Simulation summary

Ru(10$\bar{1}$1) GB
functional: r2SCAN (our DFT code, on a learned potential's structure)
specific resistance: 0.2692 fΩ m²

Σ5(210) grain boundary in copper with carbon occupying interstice 2 and sulfur replacing the host atom at the spacious site
functional: PET-MAD (a learned potential)
segregation energy per defect: -0.0369 eV
boundary energy: 0.889 J/m²
excess volume: 2.01 Å

B for Ge in plane 3 (site 3, with 3 Ge and 1 Si as neighbours) at a contact of amorphous Ti0.50(Si,Ge)0.50 on Si0.5Ge0.5, sample 13
functional: r2SCAN
volume added by the dopant: -12.6 Å³
energy left once the dopant is taken out: 0.00068 eV
volume change left once the dopant is taken out, in size: 0.18 Å³

O* on +4%-strained W_ML/Ir/W(110)
functional: PET-MAD (a learned potential)
O adsorption energy at 1/4 ML: -5.58 eV
O adsorption energy from 1/4 to 1/2 ML: -5.59 eV
O adsorption energy from 1/2 to 1 ML: -4.21 eV
upright O vibration at 1/4 ML: 404 cm⁻¹

S-decorated Ru (10$\bar{1}$2) grain boundary (interstitial site 1 + tight substitutional site)
functional: PET-MAD (a learned potential)
segregation energy per defect: -0.8 eV
boundary energy: -0.755 J/m²
excess volume: 1.62 Å

sulfur replacing silicon at site 1 (surrounded by 1 Ti and 4 Si) in atomic plane 2 of sample 11 of an amorphous Ti$_{0.50}$Si$_{0.50}$ contact on silicon
functional: a tunnelling model on HSE06+SOC
log10 of the contact resistivity in Ω cm²: -9.16

B for Si in plane 2 (site 2, with 1 Ti and 4 Si as neighbours) at a contact of amorphous Ti0.50Si0.50 on Si, sample 26
functional: a tunnelling model on r2SCAN (VASP, relaxed)
log10 of the contact resistivity in Ω cm²: -8.63

H$_{3}$Si-SnH$_{3}$ bond activation by insertion of GaH
functional: HSE06 (PySCF)
insertion barrier: 29.33 kJ/mol
reaction energy: -99.44 kJ/mol
singlet-triplet gap of the attacker: 198.08 kJ/mol